Calculated properties

According to r2SCAN+rVV10, Al2BiIn3P4 (space group R3m) has an E_form of -0.30 eV atom⁻¹.
At the RPA@r2SCAN level, delafossite AgAlO2 (space group R-3m) shows an E_form of -2.21 eV atom⁻¹.
According to GGA-PBEsol, SrSe4 (space group Cmmm) has an E_form of -0.67 eV atom⁻¹.
At the GGA-PBEsol level, BaPtZn3 (space group I4mm) shows an E_form of -0.39 eV atom⁻¹.